{"compound": "scandium bismuth arsenide Sc₆Bi₂As", "space_group": "P-62m", "method": "r²SCAN", "states at the Fermi level per eV per atom of its element (Sc 3d)": 0.68, "states at the Fermi level per eV per atom of its element (Bi 6s)": 0.012, "states at the Fermi level per eV per atom of its element (Bi 6p)": 0.087, "states at the Fermi level per eV per atom of its element (As 4s)": 0.012, "states at the Fermi level per eV per atom of its element (As 4p)": 0.040}